HfZrO$_{4}$ (space group Pc), La-W pair (La$_\text{Zr}$–W$_\text{Hf}$), ordered phase of the alloy, minimum-energy defect configuration at each q | HSE (remark: the supercell may bias an open shell's anisotropy; not checked against measurements) | lowest principal elastic dipole moment at charge 0 (positive sign: defect expands the lattice): 9.2 eV | middle principal value of the elastic dipole tensor P$_{ij}$ at q = 0 (positive = expands the crystal): 11.5 eV | P$_{1}$ in the 0 charge state (elastic dipole principal values ordered P$_{1}$ ≥ P$_{2}$ ≥ P$_{3}$, positive for dilatation of the crystal): 17.6 eV
α-Al$_{2}$O$_{3}$ (space group R-3c), Re-on-Al substitution (Re$_\text{Al}$), global-minimum configuration found for each charge state | DD-r2SCAN (remark: the supercell may bias an open shell's anisotropy; not checked against measurements) | lowest principal elastic dipole moment at charge 0 (positive sign: defect expands the lattice): 13.0 eV | middle principal value of the elastic dipole tensor P$_{ij}$ at q = 0 (positive = expands the crystal): 15.4 eV | P$_{1}$ in the 0 charge state (elastic dipole principal values ordered P$_{1}$ ≥ P$_{2}$ ≥ P$_{3}$, positive for dilatation of the crystal): 16.5 eV
4H-SiC, Sc-vacancy pair (Sc$_\text{Si}$–V$_\text{C}$), global-minimum configuration found for each charge state | HSE (remark: not checked against measurements) | minimum principal component of the elastic dipole tensor, charge state +1, Fermi level at the valence band maximum (positive for expansion): 0.3 eV | intermediate principal value of the elastic dipole tensor (positive = expansive) for charge state +1, Fermi level at the VBM: 7.9 eV | largest eigenvalue of the defect force-dipole tensor at charge +1, with the Fermi level at the valence band edge (positive when the defect expands the lattice): 13.7 eV
α-GaN, Fe-Zn pair (Fe$_\text{Ga}$–Zn$_\text{Ga}$), global-minimum configuration found for each charge state | r²SCAN (remark: not checked against measurements) | minimum principal component of the elastic dipole tensor, charge state -1, Fermi level at the valence band maximum (positive for expansion): 2.2 eV | intermediate principal value of the elastic dipole tensor (positive = expansive) for charge state -1, Fermi level at the VBM: 2.2 eV | largest eigenvalue of the defect force-dipole tensor at charge -1, with the Fermi level at the valence band edge (positive when the defect expands the lattice): 4.5 eV
m-HfO$_{2}$, Ba-N pair (Ba$_\text{Hf}$–N$_\text{O}$), global-minimum configuration found for each charge state | HSE (remark: not checked against measurements) | minimum principal component of the elastic dipole tensor, charge state +3, Fermi level at the valence band maximum (positive for expansion): 14.9 eV | intermediate principal value of the elastic dipole tensor (positive = expansive) for charge state +3, Fermi level at the VBM: 25.7 eV | largest eigenvalue of the defect force-dipole tensor at charge +3, with the Fermi level at the valence band edge (positive when the defect expands the lattice): 36.5 eV
wurtzite AlN (space group P63mc), C on N's site next to Hf on Al's site, in its lowest form at each charge | HSE (remark: not checked against measurements) | minimum principal component of the elastic dipole tensor, charge state -1, Fermi level at the valence band maximum (positive for expansion): 8.1 eV | intermediate principal value of the elastic dipole tensor (positive = expansive) for charge state -1, Fermi level at the VBM: 23.2 eV | largest eigenvalue of the defect force-dipole tensor at charge -1, with the Fermi level at the valence band edge (positive when the defect expands the lattice): 24.3 eV
monoclinic ZrO$_{2}$, La-H pair (La$_\text{Zr}$–H$_\text{i}$), global-minimum configuration found for each charge state | DD-r2SCAN (remark: not checked against measurements) | lowest principal elastic dipole moment at charge 0 (positive sign: defect expands the lattice): 17.1 eV | middle principal value of the elastic dipole tensor P$_{ij}$ at q = 0 (positive = expands the crystal): 23.3 eV | P$_{1}$ in the 0 charge state (elastic dipole principal values ordered P$_{1}$ ≥ P$_{2}$ ≥ P$_{3}$, positive for dilatation of the crystal): 24.8 eV
zinc-blende GaAs, Fe-vacancy pair (Fe$_\text{Ga}$–V$_\text{Ga}$), in the lowest-energy configuration along its migration path | HSE (remark: the same calculation in r2SCAN missed its lab check) | minimum principal component of the elastic dipole tensor, charge state -3, Fermi level at the valence band maximum (positive for expansion): -7.4 eV | intermediate principal value of the elastic dipole tensor (positive = expansive) for charge state -3, Fermi level at the VBM: -4.7 eV | largest eigenvalue of the defect force-dipole tensor at charge -3, with the Fermi level at the valence band edge (positive when the defect expands the lattice): -3.7 eV
wurtzite ZnO (space group P6$_{3}$mc), N-S pair (N$_\text{O}$–S$_\text{O}$), global-minimum configuration found for each charge state | HSE (remark: not checked against measurements) | minimum principal component of the elastic dipole tensor, charge state -1, Fermi level at the valence band maximum (positive for expansion): 11.1 eV | intermediate principal value of the elastic dipole tensor (positive = expansive) for charge state -1, Fermi level at the VBM: 12.1 eV | largest eigenvalue of the defect force-dipole tensor at charge -1, with the Fermi level at the valence band edge (positive when the defect expands the lattice): 12.3 eV